polar orthorhombic (Pca21) ZrO2 with Sc on 12.5% of the cation sites and compensating vacancies on 3.12% of the O sites, coherently strained (111) film, 0% biaxial, disorder represented by one Zr28Sc4O62 quasirandom cell, single ferroelectric domain, 1-axis long, 3-axis parallel to the fluorite-referenced polarization by r²SCAN (remark: not checked against measurements; the polar phase is strongly distorted; functionals disagree widely) -> effective piezoelectric coefficient d33,f of a clamped film along the film normal 0.95 pm/V
polar orthorhombic (Pca21) HfO2 with Ag on 6.25% of the cation sites and compensating vacancies on 4.69% of the O sites, mechanically free, single Hf30Ag2O61 SQS, monodomain, long axis as 1, polarization as 3, sign of P taken from the fluorite reference by HSE06 (remark: not checked against measurements) -> film piezoelectric modulus d33,f under substrate clamping, along c -1.42 pm/V